With HSE06 on r2SCAN geometries, we obtain for Ga_i at the 90° Shockley partial in silicon in Fd-3m, #227 (Burgers vector 1/6⟨112⟩, line along ⟨110⟩, glide plane (111), core structure: glide set, with the single-period reconstruction, one defect per 15.4 Å of line) (remark: not checked against measurements) a most stable charge state at the dislocation core with the Fermi level at mid-gap of 0.00 e, a most stable charge state in the bulk with the Fermi level at mid-gap of 1 e, a (+1/0) transition level above the bulk valence band maximum for the defect at the dislocation core of 0.53 eV and a (0/-1) transition level above the bulk valence band maximum for the defect at the dislocation core of 0.74 eV.